Compound & Space group & Case & Method & Remark & Energy of formation [eV] \\
\hline
tetragonal Ni4CuAl5 & P4/m & neutral aluminum on the nickel site, 30-atom cell, chemical potentials of the pure elements & GGA-PBEsol & - & 1.9 \\
Ta3Ti2C5 & C2/m & neutral Ta vacancy (site 1 of 2), 30-atom cell, from the pure elements & LDA & doubtful: it includes the strain energy of another functional's geometry & 6.5 \\